When an interstitial N2 molecule in amorphous Ga-Zn oxide (Ga:Zn = 5:1) (Fermi level at the conduction band minimum, against N2 gas) is calculated with DFT (r2SCAN) (remark: a learned potential made the glass; not checked against measurements; without dispersion), the standard deviation over sites beside voids of the formation energy (charge 0) is 0.35 eV.
We ran DFT (r2SCAN) on one H₂O impurity, intact or dissociated to a hydroxyl pair, in a-In-Zn-O (In:Zn = 2:1) (Fermi level set to the conduction-band minimum, against water vapor) (remark: a learned potential made the glass; not checked against measurements, and a related check on crystals missed; without dispersion) and found that its standard deviation over sites beside voids of the formation energy (charge 0, as two hydroxyls) is 0.51 eV and its standard deviation over sites beside voids of the formation energy (charge 0, as a whole molecule) is 0.30 eV.